{"formula": "BiSbSeTe₂", "sg": "R3m", "case": "two-dimensional crystal, number of layers: 1", "xc": "MACE-MPA-0+D3(BJ) (machine-learned potential)", "cleavage energy [J m⁻²]": 0.46}
{"formula": "scandium chloride", "sg": "R3̄", "case": "two-dimensional crystal, number of layers: 1", "xc": "PET-OMat-S+D3(BJ) (machine-learned potential)", "cleavage energy [J m⁻²]": 0.18}
{"formula": "Sb2SeTe2", "sg": "Pm", "case": "sheet, 1 layer", "xc": "PBE+D3(BJ)", "cleavage energy [J m⁻²]": 0.45}
{"formula": "ordered Zr₀.₅Ti₀.₅PCl", "sg": "Pm", "case": "two-dimensional crystal, number of layers: 1", "xc": "MACE-MPA-0+D3(BJ) (machine-learned potential)", "cleavage energy [J m⁻²]": 0.32}
{"formula": "In2SeS", "sg": "R3m", "case": "sheet, 3 layers", "xc": "r²SCAN+D4", "cleavage energy [J m⁻²]": 0.21}
{"formula": "antimony telluride", "sg": "R3̄m", "case": "two-dimensional crystal, 3-layer stack", "xc": "PBE+D3(BJ)", "cleavage energy [J m⁻²]": 0.48}
{"formula": "β-gallium(II) sulfide", "case": "two-dimensional crystal, 2-layer stack", "xc": "LDA", "cleavage energy [J m⁻²]": 0.17}
{"formula": "α-lead(II) oxide", "case": "two-dimensional crystal, 2-layer stack", "xc": "rev-vdW-DF2", "cleavage energy [J m⁻²]": 0.29}